Computed values

AcRh in Pm-3m, cubic by GGA-PBE → volumetric mass density 10.66 g/cm³, energy above the convex hull of competing phases 145 meV per atom, cohesive energy 5.20 eV per atom, electronic DOS g(E_F) 0.62 per eV per atom
PaAu2Sn in Fm-3m, cubic by r2SCAN meta-GGA → volumetric mass density 14.19 g/cm³, cohesive energy 4.54 eV per atom